DFT results

crystal	space group	system	functional	remark	result
Rb2Tl2V2O7	P-3m1	-	r²SCAN	-	V/N 18.7 A^3/atom
Ga2V4O9	P-3c1	-	r²SCAN	-	bulk modulus B 227 GPa
arsenic monoselenide	Pbcn	-	HSE	-	theoretical minimum direct band gap 0.75 eV
beta-lithium gallium oxide	-	-	an optimally tuned hybrid (PBE-based)	-	tuned short-range exact-exchange mixing parameter 30.3 %; spread of the Wannier function used for tuning 0.95 Å²
Ag5Au3S4	P1	-	r²SCAN	-	bulk modulus B 30 GPa
BaZnO2	P3121	carriers: electrons	a model fitted to full electron-phonon transport (PBEsol, on bands fitted to HSE06's)	-	peak directionally averaged thermoelectric power factor for electrons, predicted by a model fit to full matrix elements 1.8 μW/(cm K²)
Li₂Ni₃AlO₆ (lithium nickel aluminum oxide)	C2	-	r²SCAN+U	-	V/N 8.6 A^3/atom
MgTeO₄	P2₁/c	element: O	r²SCAN	-	surface oxygen vacancy formation energy 0.57 eV
Zr₂NiAs₂ (zirconium nickel arsenide)	P6₃/mmc	(101̄3) face, spin polarisation off	r²SCAN+rVV10	-	surface energy γ 1.76 J/m²
Bi₃GeS₆	Cmc2₁	-	r²SCAN+rVV10	-	formation enthalpy -0.33 eV atom⁻¹
Cu2CdSiTe2Se2	C2	(100) surface	r²SCAN+rVV10	may be polar	surface energy γ 0.76 J/m²
SrLaAl₃O₇ (strontium lanthanum aluminum oxide)	Cmm2	-	r²SCAN+U ΔSCF, scaled to measurement	-	estimated lowest 4f→5d absorption energy of Ce³⁺ 3.59 eV
Al₃₁NbO₄₈ (aluminum niobium oxide)	R3	-	r²SCAN	-	ρ 4.08 g/cm³; energy relative to competing phases 38 meV per atom; energy of cohesion 6.42 eV atom⁻¹
Ag₈MnSb₇S₈	P1	-	r²SCAN+rVV10	the magnetic order is undecided	maximum atomic magnetic moment μ_max 4.08 μB; magnetisation μ0M 0.08 T; min(E_non-FM) − EFM 1 meV per magnetic atom
intermetallic Ta₆NbW₃	P2₁/m	(001) face	r²SCAN	-	work function 3.88 eV
intermetallic YAg₇Al₅	Imm2	-	r²SCAN	-	theoretical bandgap energy 0.00 eV
Ca₇Ag₁₆BSe₁₆	Cm	-	HSEsol	-	magnetic moment per atom 0.00 μ_B/atom
CdZnGe₂P₄	I4̄	In at the Ge position (In_Ge)	the study of a defect (r²SCAN, against HSE06's band edges)	-	defect formation energy E_f (EF at midgap, most favorable chemical potentials) 0.29 eV; mid-gap defect formation energy minimised over sites and allowed chemical potentials 0.29 eV
MnAl2O4 spinel	Fd-3m	interstitial F	r²SCAN+U	-	single-atom fluorine binding energy in the host 0.22 eV; relaxation volume of one F interstitial 5.3 Å^3; net spin moment change of the simulation cell after inserting one fluorine atom 1 μB
CsCu₂VSe₄ (cesium copper vanadium selenide)	Ama2	-	HSE	-	theoretical bandgap energy 1.82 eV
intermetallic SrCa₂Ag	Cmcm	(010) face	r²SCAN	on (010), N next to Ca, H to Ag and Ca	dissociation barrier of adsorbed NH₃ (r2SCAN) 0.88 eV; r2SCAN activation energy for NH₃ dissociation from the gas phase 0.14 eV; r2SCAN saddle-point energy for NH₃ dissociation 0.14 eV
TiVGaC (titanium vanadium gallium carbide)	P6₃mc	-	r²SCAN	-	V/N 12.6 A^3/atom
Bi₂NiO₆ (bismuth nickel oxide)	P4₂/mnm	-	r²SCAN+rVV10	-	magnetic moment per atom 0.00 μ_B/atom
alpha-tetraphosphorus trisulfide	-	(001) face	r²SCAN+rVV10	-	surface energy γ 0.15 J/m²